We ran G0W0@ωB97X-D3(BJ)//ωB97X-D3(BJ) on gaseous WF2Cl2 (name: dichlorodifluorotungsten) (remark: not checked against measurements) and found that its binding energy of occupied level 1 (counted from the highest, with levels of like energy grouped) is 8.7 eV, its binding energy of occupied level 2 (counted from the highest, with levels of like energy grouped) is 12.1 eV, its binding energy of occupied level 3 (counted from the highest, with levels of like energy grouped) is 12.4 eV, its binding energy of occupied level 4 (counted from the highest, with levels of like energy grouped) is 12.6 eV, its binding energy of occupied level 5 (counted from the highest, with levels of like energy grouped) is 13.0 eV and its binding energy of occupied level 6 (counted from the highest, with levels of like energy grouped) is 13.1 eV. When Si on Hf's site near the interface of HfO2 on Si(001) (3.1 Å into the amorphous HfO2 from interface 1, the upper (001) face of Si against HfO2, at a site bonded to 6 O, Fermi level at the VBM of Si, against Si and hcp Hf) is calculated with HISS (remark: one site in one model; a hybrid's energy for a metal is a doubtful reference; not checked against measurements), the formation energy (charge 0) is 2.84 eV. We ran LAK on r2SCAN geometries on an In atom (bonded to 6 O; 3.91 Å from the defect) at interstitial H (charge +1; as a hydroxyl; nearest metals Zn at 2.5 Å, In at 2.6 Å, Zn at 2.7 Å, Ga at 2.9 Å and Zn at 2.9 Å) in amorphous In-Ga-Zn-O (In:Ga:Zn = 2:1:1) (remark: such values missed their lab check, which had only other elements; a learned potential made the glass; includes a lasting rearrangement of the glass) and found that its quadrupole coupling C_Q of ¹¹⁵In is -302 MHz. When an In atom (bonded to 5 O and 1 H; to 5 O without the defect; 1.88 Å from the defect) at interstitial H (charge -1; as H on metal; nearest metals In at 1.8 Å, In at 1.9 Å, In at 3.0 Å, In at 3.1 Å and In at 3.1 Å) in amorphous In-Ga mixed oxide with a molar In-to-Ga ratio of 3:1 is calculated with LAK on r2SCAN geometries (remark: such values missed their lab check, which had only other elements; a learned potential made the glass; usually not the lowest form at this charge), the quadrupole coupling C_Q of ¹¹⁵In is -237 MHz. We ran r2SCAN meta-GGA on a Ga atom (bonded to 4 O; 3.90 Å from the defect) at interstitial H (charge -1; as a hydroxyl; nearest metals Ga at 2.5 Å, Ga at 2.6 Å, In at 2.8 Å, Ga at 2.8 Å and Ga at 3.6 Å) in amorphous In-Ga-Zn-O (In:Ga:Zn = 1:4:1) (remark: not checked against measurements; a learned potential made the glass; metals trap two of the electrons, and in HSE06 such forms are almost never as stable as charge +1; without the cell's charged background, about 0.2 eV higher per unit of positive charge; with the core hole its sign may differ) and found that its initial-state Ga 1s binding-energy shift (relative to its element's mean in the defect-free film) is -0.28 eV and its initial-state Ga 1s binding-energy shift (relative to the same atom without the defect) is -0.13 eV. When a free-standing (101) film of 8 cation layers cut from polar orthorhombic (Pca21) ZrO2 (polar axis c, in-plane lattice relaxed, with areas as cut, bare, faces named by its polarization as cut) is calculated with one-shot HSE06 on r2SCAN+rVV10 orbitals and geometries (remark: not checked against measurements; the film left that phase as it relaxed, and what it became depends on the search), the excess energy per surface area (mean of both faces, relative to the crystal) is 1.521 J/m². We ran ωB97X-D3(BJ) on an intermediate of the gas-phase ligand exchange Ni(CH2CHCH2)Cp + BCl3 → NiCpCl + BCl2CH2CHCH2 (total spin 0, having both the existing and the new bonds) and found that its Ni-C distance (bond that the reaction breaks) is 2.05 Å, its Ni-C Mayer bond order (bond that the reaction breaks) is 1.15, its B-Cl distance (bond that the reaction breaks) is 2.01 Å, its B-Cl Mayer bond order (bond that the reaction breaks) is 0.71, its Ni-Cl distance (bond that the reaction forms) is 2.20 Å and its Ni-Cl Mayer bond order (bond that the reaction forms) is 0.66. We ran TASK on r2SCAN geometries on InAlP2 in the P-4m2 structure with 6.25% substitution of In by Cd (6.8×10²⁰ cm⁻³) (ordered alloy, periodically repeated neutral dopants, lattice constants fixed at the undoped r2SCAN values, no SOC) (remark: not checked against measurements) and found that its energy of the conduction valley at 0.21 of the way from Γ to Z relative to the band edge (undoped host) is 0.108 eV, its change on doping in the energy of the conduction valley at 0.21 of the way from Γ to Z relative to the band edge is 0.000 eV, its energy of the conduction valley at R relative to the band edge (undoped host) is 0.103 eV and its change on doping in the energy of the conduction valley at R relative to the band edge is 0.005 eV. We ran PBEsol on HSE06 geometries on Hf on Al's site next to Zr on Al's site in alpha-Al2O3 (R-3c) (charge -1, spin 1/2, about C1 symmetry, nucleus: Zr with 6 O at 2.08 to 2.23 Å, part of the defect and with the most spin) (remark: not checked against measurements) and found that its quadrupole coupling eQVzz/h of ⁹¹Zr is 35.7 MHz. When In in place of one Sc atom in the top plane of the Sc-terminated ScSi(010) surface (axes c < a < b, In relaxes off the site) is calculated with RPBE on rescaled rev-vdW-DF2 geometries (remark: the same calculation in rev-vdW-DF2 missed its lab check on pure metals; run without spin, though it may be magnetic), the substitution energy (In taken from gaseous InH3 minus 3/2 H2, Sc returned to solid Sc) is -0.07 eV and the segregation energy (from the like site 4.8 Å deep, negative if this site is favored) is -1.14 eV. When an In atom (with a share of the trapped electrons; neighbours O at 2.22, 2.27, 2.29 and 2.58 Å; H at 2.02 Å; nearest metal Zn at 2.79 Å; 1.53 Å from the defect) at an O vacancy with one H 2.3 Å away (charge -1; as H on metal; the missing O was bonded to 1 In and 3 Zn; the metals nearest to the vacant site are In at 1.5 Å, Zn at 1.7 Å, Zn at 1.9 Å, Zn at 2.4 Å and Zn at 3.4 Å) in amorphous In-Zn mixed oxide with a molar In-to-Zn ratio of 1:1 is calculated with LAK ΔSCF on r2SCAN geometries (remark: not checked against measurements; a learned potential made the glass; it may ionize in a larger cell; metals trap two of the electrons, and in HSE06 such forms are almost never as stable as charge +1; without the cell's charged background, about 0.2 eV higher per unit of positive charge), the core-level In 3d binding-energy shift (relative to its element's mean in the defect-free film) is -0.01 eV. When an extra C atom in amorphous WN (in one cell, at the most stable site, with nearby atoms W 2.05, W 2.07, W 2.09, W 2.16, W 2.22 Å away) is calculated with r2SCAN meta-GGA (remark: a most stable site has a host atom moved to another place, and a lower one may have been missed; a learned potential made the glass), the vibrational frequency of C in the fixed host (lowest of three modes) is 485 cm⁻¹, the vibrational frequency of C in the fixed host (middle of three modes) is 718 cm⁻¹ and the vibrational frequency of C in the fixed host (highest of three modes) is 747 cm⁻¹. We ran r2SCAN meta-GGA on a Si dangling bond (backed by one Ge, one O and one Si) near the interface of HfO2/SiO2 on Si0.5Ge0.5(001) strained to Si (0.4 Å into the Si0.5Ge0.5 from interface 4, the lower (001) face of Si0.5Ge0.5 against SiO2, total charge 0, reaction: Si• + H2O → Si-OH + H) (remark: one path at one site in one model; the released atom ends up bonded, not free; not checked against measurements) and found that its energy of the initial state relative to the neutral dangling bond alone and H2O in the gas is -1.38 eV and its energy of the final state relative to the neutral dangling bond alone and H2O in the gas is -1.61 eV. When the gas-phase reaction TiBr(OMe)3 → Ti(OMe)3 + Br is calculated with PBE0-D3(BJ), the reaction entropy at 298 K and 1 bar is 152 J/(mol K). We ran r2SCAN meta-GGA on vacancy-mediated iridium diffusion in Si2Ti (Fddd) (substitutional on the Ti site, paired with V_Ti, lattice parameters a < b < c) (remark: this method missed its lab check; an upper bound) and found that its activation energy of diffusion at a fixed vacancy concentration is 3.56 eV. When one impact of a neutral 75 eV Ar atom on p(2×2)-reconstructed clean Si(100) with buckled dimers (normal incidence (polar angle 0°), aim point 0.1 Å from the centre of the widest inter-atomic gap at the top, impact parameters 2.00 Å to Si 1.4 Å below the top and 0.10 Å to Si 2.7 Å below the top, slab temperature 0 K) is calculated with r2SCAN molecular dynamics (remark: the slab is thin for this impact; one trajectory, not a mean), the greatest depth of the Ar (below the host's highest atom, negative above it) is 4.20 Å.